First-principles data

| Crystal | Space group | Case | Theory | Remark | E − E(R-3m order, 25% unlike pairs) [meV atom⁻¹] |
|---|---|---|---|---|---|
| rhombohedral PtSSe | R3m | R3m order with 12% unlike pairs | r²SCAN-L | doubtful: it includes the strain energy of another functional's geometry | -0.487 |
| Pb2STe | R-3m | R3m order with 50% unlike pairs | DFT (r2SCAN) | - | -0.908 |
| rhombohedral SnGeSeTe | R-3m | R-3m order with 38% unlike pairs | AM05 | doubtful: it includes the strain energy of another functional's geometry | 0.022 |